Q: What does HSE06 on r2SCAN+rVV10 geometries give for B3 (zinc blende) Al0.67Sc0.33N substitutionally doped with 4.17 cation% Ca and 4.17 anion% O (0 GPa, Al30Sc16Ca2N46O2 quasirandom supercell, single configuration) (remark: this method missed its lab check)?
A: The theoretical band gap (counting any defect levels) is 3.54 eV.

Task: estimate the DFT-r2SCAN result for monolayer In2Se3 with the α-In2Se3-type structure (in a form that is polar, but stacked as AbBaC, on its own relaxed lattice) (remark: not checked against measurements).
Answer: energy relative to the polar form 6.26 meV per 5-atom cell